First-principles data

PBEsol (partly with r2SCAN force constants) + T-matrix and Boltzmann transport gives Sn_As in InAs ([defect] = 1×10²⁰ cm⁻³, q = -1, ignoring scattering from mobile carriers) (remark: the same calculation in r2SCAN missed its lab check on dopants that give free carriers; the host's gap nearly or wholly closes in this functional) an average phonon-defect relaxation rate 1/τ at 0.5 THz, mass mismatch only of 0.012 ns⁻¹, an average phonon-defect relaxation rate 1/τ at 1 THz, mass mismatch only of 0.44 ns⁻¹, an average phonon-defect relaxation rate 1/τ at 1.5 THz, mass mismatch only of 4.3 ns⁻¹ and an average phonon-defect relaxation rate 1/τ at 2 THz, mass mismatch only of 2.2 ns⁻¹.
r2SCAN+rVV10 predicts that an O atom (bonded to C and Si; O-C 1.41 Å, O-Si 1.69 Å) of intact adsorbed Si(OEt)4 on bare, unpassivated amorphous InGaZnO4 (adsorption density 0.86 nm⁻²) (remark: one small patch, and a learned potential made the glass; at best metastable, as a reacted form is lower) has a height h above the top non-H atom of the adsorbate-free slab of 1.6 Å.
HISS predicts that Ga on P's site in zinc-blende InP in F-43m (net spin 1 μB at charge -1 and 0 μB at charge -2) (remark: such values missed their lab check) has a vertical emission energy for recombination of a conduction band electron with the defect in charge state -1 of 0.14 eV, an E_abs for electron photoemission to the conduction band from q = -2 (vertical) of 0.74 eV, a vertical optical emission energy, defect to valence band, charge -2 before capture of 0.99 eV and a vertical optical transition energy for hole ionization at q = -1 of 1.59 eV.
ωB97M-V/SMD//B3LYP-D4 gives the third intermediate in the aqueous cleavage of the Si-O bond of Si(OSiH3)2F-OSiH3 (a cluster model of SiO2) by water (helped by NH4⁺) (3 further explicit waters, etchant at 1 mol/L, associative path; at this point: adduct) a Wiberg bond order (WBO) of the silicon–oxygen bond to the leaving group of 0.34, an intrinsic atomic orbital (IAO) charge on the Si center of 1.92 e and an IAO atomic charge on the departing O atom of -0.85 e.
r2SCAN+rVV10 predicts that the reaction Si-C + NH3 → Si-NH2 + H-C of one molecule with one Si-C bond in amorphous SiCN:H with a hydrogen content of 21 at.% (simulation cell Si46N32C26H28) (at the saddle point for one representative bond, initial d(Si–C) = 1.9 Å, attacked Si bound to 2 N + 2 C, leaving C to 2 H + 2 Si, initial angles to the bond at C = 107°, 110°, 112°) (remark: the glass is a bond-switching model; the highest of 2 saddles; a higher saddle may lie on the way) has a Bader effective charge of the Si being attacked of 2.98 e, a Bader charge q(C) of the leaving atom of -1.15 e, a QTAIM charge of the molecule's N atom of -1.56 e and a net Bader charge on the transferring H of 0.48 e.
r2SCAN on r2SCAN+rVV10 geometries gives MoSe2 (2H polytype, P63/mmc) containing 6.7×10²⁰ Cl atoms per cm³ on 2.08% of its Se lattice sites (ordered uncharged dopants in a bulk layered crystal, r2SCAN+rVV10-optimized lattice of the undoped material, spin-orbit effects ignored) (remark: not checked against measurements) a VBM energy of the doped crystal relative to the pristine VBM, after alignment at the host cores of -0.023 eV, a spectral weight retained by the valence band edge of 99 %, a chlorine character of the valence band edge of 0.2 %, a dopant-induced CB edge shift (host-core reference) of -0.051 eV, an unfolded spectral weight of the conduction band minimum of 93 % and an atom-projected weight of Cl at the conduction band edge EC of 1.6 %.
PBE0-D3(BJ)//ωB97X-D3(BJ) predicts that the gas-phase dissociative ionization e⁻ + ZnMe(NC4H8) → Zn(NC4H8) + CH3⁺ + 2 e⁻ (ligand: pyrrolidino) (remark: not checked against measurements) has a thermochemical threshold at 0 K of 13.11 eV.
r2SCAN-D4//ωB97X-D3(BJ) gives the gas-phase dissociative electron attachment e⁻ + SnH2Me → SnHMe + H⁻ (remark: not checked against measurements) a thermochemical threshold at 0 K of 1.43 eV.